ωB97M-V/SMD//B3LYP-D4 predicts that the first transition state in the aqueous cleavage of the Si-N bond of Si(OSiH3)2(OH)-NHSiH3 (a cluster model of silicon oxynitride) by water (helped by H3PO4) (3 further explicit waters, etchant at 1 mol/L, associative path; at this point: Si-O forms) has a Wiberg bond index (WBI) for the Si-N bond to the departing group of 0.51, an intrinsic atomic orbital partial charge on the central silicon atom of 1.88 e, a q_IAO(leaving N) of -0.95 e and a WBI of the forming Si–O bond of 0.20. transition-state theory on optB88-vdW//r2SCAN+rVV10 gives Mo(CO)6 adsorbed on a full inhibitor layer of methanesulfonic acid (bound by MeSO3H + OH* → CH3SO3* + H2O; 3.4 per nm²) on amorphous SiO2 with 4.1 OH per 100 Å² of surface (supercell area 1.45 nm², p_gas = 10 Pa) (remark: not checked against measurements; one patch of a glass that a learned potential made; the slab has a lower form; with estimated vibrations) a log10 of the equilibrium fractional coverage by the intact molecule at 250 °C, ignoring reactions of -5.8. rev-vdW-DF2 gives an ordered monolayer of the alkyne C8H6 (Si-H* + R-C≡CH → Si-CH=CHR*, R = phenyl) on H-passivated Si(111) surface with one H per top-layer Si (areal density 5.21 nm⁻², 2-molecule supercell) (remark: not checked against measurements) a SAM formation energy per molecule vs the unfunctionalized surface and gas-phase precursor (negative if exothermic) of -2.30 eV and a SAM formation energy per area vs the unfunctionalized surface and gas-phase precursor (favorable when negative) of -12.0 eV/nm². HSE06 on r2SCAN geometries predicts that a Zn atom (bonded to 4 O; 3.82 Å from the defect) at an O vacancy (charge 0; the missing O was bonded to 1 In, 2 Ga and 1 Zn; nearest metals In at 1.4 Å, Ga at 1.8 Å, Zn at 2.5 Å, Ga at 2.5 Å and Ga at 3.5 Å) in a-InGaZnO (In:Ga:Zn = 1:2:1) (remark: such values missed their lab check; a learned potential made the glass) has an electric quadrupole interaction constant C_Q(⁶⁷Zn) of -22.8 MHz. ωB97M-V without VV10//ωB97X-D3(BJ) gives gaseous MoCl5(NCO) (name: pentachloro(isocyanato)molybdenum) (remark: not checked against measurements) a mean static electronic polarizability volume α′ of 24.3 Å3. DFT-PBEsol predicts that the band of the Ga-O stretch of OH bonded to Ga (one mode per cell) at the reacting site after the step H2O(g) → OH* + H* (at an adatom and the nearest rest atom (bare Ga and bare Ga)) on clean GaN(0001)-2×2 with Ga adatoms (1.0 nm² cell) (remark: not checked against measurements; the product may have lower forms; rough, from few k-points) has a sum of the two in-plane components of the infrared intensity per cell of 0.1 km/mol. r2SCAN+rVV10 predicts that a substrate-free HfO2 film 12 cation layers thick, cut parallel to the (201) plane of the antipolar Pbca crystal (clean slab, indexed to a 10.0 × 5.2 × 5.0 Å bulk cell) (remark: not checked against measurements) has a cation layer 1 effective coordination number (layers numbered from the surface, mean of top and bottom) of 4.9, a cation layer 2 effective coordination number (layers numbered from the surface, mean of top and bottom) of 6.6, a cation layer 3 effective coordination number (layers numbered from the surface, mean of top and bottom) of 6.8, a cation layer 4 effective coordination number (layers numbered from the surface, mean of top and bottom) of 6.8, a cation layer 5 effective coordination number (layers numbered from the surface, mean of top and bottom) of 6.9 and a cation layer 6 effective coordination number (layers numbered from the surface, mean of top and bottom) of 6.9. HSE06 on r2SCAN geometries predicts that a Zn atom (bonded to 4 O at 1.92 to 2.04 Å) in a-InGaZnO (In:Ga:Zn = 2:1:1) (defect-free, melt-quenched sample 4) (remark: such values missed their lab check; a learned potential made the glass) has an electric quadrupole interaction constant C_Q(⁶⁷Zn) of -20.1 MHz. transition-state theory on RPBE//r2SCAN+rVV10 predicts that the reaction C2H2(g) → C2H2* (addition to dangling bonds; one C atom bonds to each site) at the two atoms of one dimer (bare Ge and bare Ge) on clean Ge(001)-2×1 (2.56 nm² cell) (remark: r2SCAN+rVV10 missed its lab check on barriers) has a log10 of the number of barrier crossings per second per free site from the gas at 1 Torr, 300 °C of 0.6, a log10 of the number of barrier crossings per second per free site from the gas at 1 Torr, 400 °C of 0.9 and a log10 of the number of barrier crossings per second per free site from the gas at 1 Torr, 500 °C of 1.2. hybrid DFT (HSE06) predicts that a substitutional C impurity at the O site complexed with an O-site vacancy in monoclinic ZrO2 (P21/c) (charge +1, spin 1/2, on the O site with 4 Zr at a mean 2.21 Å and the O site with 3 Zr at a mean 2.09 Å, about C1 symmetry, nucleus: O with 3 Zr at 2.03 to 2.19 Å, 3.05 Å from the atom with the most spin) (remark: this charge is never the stable one) has a ¹⁷O hyperfine coupling (A_xx + A_yy + A_zz)/3 of -4.61 MHz, an anisotropic ¹⁷O hyperfine coupling constant b (A∥ = a + 2b) of -3.80 MHz, a ¹⁷O quadrupole coupling constant of 0.77 MHz, a nuclear quadrupole coupling asymmetry η of 0.48, a ∫(ρ↑ − ρ↓) dV over the atom's Voronoi cell of 0.022 electrons and a spin-up minus spin-down s occupation in the atom's PAW sphere of 0.001 electrons. rev-vdW-DF2 gives Si2H6 adsorbed on Si-terminated ZrSi2(021) (axes c < a < b) (remark: a pose with a barely broken bond is lower; some starts fell apart, so it may be short-lived) a d_min(Si–Zr), adsorbate Si to surface Zr of 3.34 angstrom, a d_min(H–Zr), adsorbate H to surface Zr of 2.08 angstrom, a r_max(Si–H), adsorbate-internal bonds of 1.53 angstrom and a Si-Si bond length of the adsorbed species of 2.35 angstrom. PBEsol + non-self-consistent spin-orbit coupling on rescaled r2SCAN geometries predicts that a suspended (111)-oriented film, 1.11 nm in thickness, of Ir (Fm-3m) (slab of 5 atomic layers, ordered H adlayer (7.8 atoms/nm²) on the top surface, 300 K, transport along [10-1]) (remark: not checked against measurements) has a width-normalised Sharvin conductance G_Sh/W of 19.9 G₀/nm, a specific ballistic conductance G_b/A of 1.39 ×10¹⁵ S/m², a (G_bal/A)/(G_bal/A)_bulk of 0.716, a (σ/τ)/(σ/τ)_bulk at equal constant τ of 0.477 and a G_bal/G_bal,clean along the same crystal direction of 0.784. PBEsol ΔSCF on r2SCAN+rVV10 geometries gives a C atom (bonded to 3 H and C; one of 4 alike) of intact adsorbed Zr(NEtMe)4 on bare α-Al2O3(0001) (coverage 0.73 per nm²) (remark: its lab check passed, but had no case like this) a C 1s core ionization energy (relative to the vacuum level of the surface with no adsorbate, calibrated using one experimental peak) of 289.90 eV. r2SCAN with semicore states gives an O atom (bonded to 3 Ga at 1.83 to 1.99 Å) in amorphous InGaZnO4 quenched at 3 K/ps (defect-free, melt-quenched sample 8) (remark: such values missed their lab check; a learned potential made the glass) a NQCC C_Q for ¹⁷O of 5.50 MHz. RPBE on r2SCAN geometries gives Au solute in TaSi2 (P6222) (chemical-potential range limited by precipitation of the pure elements or by vacancies forming spontaneously, without other compounds as competing phases) (remark: the same calculation in r2SCAN missed its lab check; this route is in doubt) a Ta-rich equilibrium activation enthalpy of diffusion via V_Ta, with its most stable site as the zero of energy of 10.76 eV and an equilibrium activation energy for diffusion by the Ta vacancy mechanism, relative to its most stable site (Si-rich limit) of 7.43 eV. DFT (r2SCAN) predicts that an In atom (bonded to 5 O; 3.25 Å from the defect) at interstitial H (charge -1; as a hydroxyl; nearest metals Zn at 2.4 Å, Zn at 2.6 Å, Zn at 2.7 Å, Zn at 2.7 Å and Zn at 2.9 Å) in amorphous In-Zn-O with In:Zn = 1:1 (remark: such values missed their lab check, which had only other elements; a learned potential made the glass; it may ionize in a larger cell; metals trap two of the electrons, and in HSE06 such forms are almost never as stable as charge +1; includes a lasting rearrangement of the glass) has a C_Q(¹¹⁵In) of -195 MHz and an asymmetry parameter of the nuclear quadrupole interaction of 0.59. transition-state theory on optB88-vdW//r2SCAN+rVV10 predicts that (cyclopentadienyl)tris(dimethylamido)hafnium adsorbed on a full inhibitor layer of pyridine (bound by pyridine → pyridine*; 2.5 per nm²), less one molecule per cell, on bare Ru(0001) (1.57 nm² cell, gas at 10 Pa) (remark: not checked against measurements; with estimated vibrations) has a log10 of the equilibrium fractional coverage by the intact molecule at 250 °C, ignoring reactions of -2.6. r2SCAN-D4/SMD//B3LYP-D4 gives the breaking of the zinc–oxygen bond by aqueous HF2⁻ in the Zn(OH)(H2O)2–OSn(OH)3 cluster model of indium, gallium, zinc or tin oxide (for example IGZO or ITO) (3 added explicit waters, c(etchant) = 1 mol/L, via initial addition of the new group to the metal) (remark: this method missed its lab check; includes the metal's uptake of water; the metal may hold too few waters; forms with a further bridge, which can be much lower, were left out) a ΔG of the reactant complex vs. separated reactants (25 °C) of -107.3 kJ mol⁻¹, a Gibbs free energy of the first transition state (Zn-F bond formation) relative to the separated reactants at 25 °C of -99.7 kJ mol⁻¹, a relative Gibbs energy of intermediate 1 (bond intact, new group other than H2O on the metal center, 25 °C, separated reactants = 0) of -127.5 kJ mol⁻¹, a ΔG‡(TS2) with respect to the separated reactants for Zn–F bond formation at 25 °C of -111.1 kJ mol⁻¹, a relative free energy of the bond-intact second intermediate bearing a new non-aqua ligand on the metal (25 °C, sum of isolated reactants set to zero) of -123.6 kJ mol⁻¹ and a free energy at 25 °C of the third activated complex (cleavage of the Zn-O bond) with the separated reactants taken as zero of -93.2 kJ mol⁻¹. r2SCAN + T-matrix and Boltzmann transport gives a substitutional B impurity at the Si site in zinc-blende GeSi (F-43m) (ordered cell, defect charge -1, defect density 1e20 cm⁻³, scattering by free carriers not included) (remark: this method missed its lab check on dopants that give free carriers; the real, disordered material conducts heat much less well) a LTC at 300 K with the defect modelled solely by its mass difference ΔM of 120 W m⁻¹ K⁻¹ and a lattice thermal conductivity at 300 K with defect scattering from force-constant changes only of 106 W m⁻¹ K⁻¹. DFT-PBEsol gives wurtzite-type GaN with zinc substituted on 16.7% and zirconium on 16.7% of the cation sites ((0001) film, ε_xx = ε_yy = -2%, single SQS cell (Ga32Zn8Zr8N48), single ferroelectric domain) (remark: not checked against measurements) an elastic tensor component C11 of 294 GPa, an elastic tensor component C12 of 148 GPa, an elastic tensor component C13 of 119 GPa, an elastic tensor component C33 of 294 GPa and an elastic tensor component C44 of 64 GPa. r2SCAN-D4/SMD//B3LYP-D4 predicts that the aqueous-phase reaction of H2O with Si(OH)3-SiH3 (Si cluster model) that breaks the Si-Si bond (no further explicit waters, etchant at 1 mol/L, direct path with no adduct) (remark: this method missed its lab check) has a Gibbs free energy barrier at 25 °C (largest rise from the reactants or any preceding minimum) of 145.4 kJ mol⁻¹ and a log10 of the Eyring rate constant per bond (s⁻¹) in pure water at 25 °C of -12.7. DFT (r2SCAN) predicts that the metal atom (of those within 4 Å) whose 1s level changes most at interstitial H (charge +1) in a-InGaZnO (In:Ga:Zn = 2:2:1) (remark: such values missed their lab check; a learned potential made the glass; some sites include a lasting rearrangement of the glass) has an arithmetic mean of the unsigned ⁶⁷Zn quadrupole couplings C_Q (eQV_zz/h) at 10 such zinc sites of 23.1 MHz, a lowest absolute value of C_Q(⁶⁷Zn) across 10 Zn-occupied sites of 12.6 MHz, a greatest magnitude of C_Q = e²qQ/h for ⁶⁷Zn among 10 sites where the species is Zn of 34.4 MHz, a spread (1 s.d.) in the absolute value of the nuclear quadrupole coupling constant C_Q of ⁶⁷Zn among 10 sites where the atom is zinc of 6.1 MHz, a mean absolute ⁷¹Ga quadrupolar coupling constant C_Q over 11 sites where that atom is Ga of 21.5 MHz and a minimum absolute ⁷¹Ga quadrupolar coupling constant C_Q among 11 sites where that atom is Ga of 12.6 MHz. r2SCAN-D4/SMD//B3LYP-D4 predicts that the aqueous cleavage of the Si-Si bond of SiH3-SiH3 (a cluster model of silicon) by HCl (3 further explicit waters, etchant at 1 mol/L, its parts already together, direct path with no adduct) (remark: this method missed its lab check; a structure keeps a stray imaginary mode) has a Gibbs energy ΔG of the post-reactive complex relative to the reactants at infinite separation (25 °C) of -22.0 kJ mol⁻¹. PBE0-D3(BJ) predicts that gaseous Hf(OMe)4(py) (py: pyridine) has a minimum Hf-O distance from the central atom to a ligand of 1.924 angstrom, a maximum Hf-O distance between the central atom and its ligands of 1.966 angstrom, a Hf-L bond length (L bound through N) of 2.445 angstrom, a q_IAO of the central Hf of 1.56 e and a Bader charge of the central Hf atom of 2.69 e.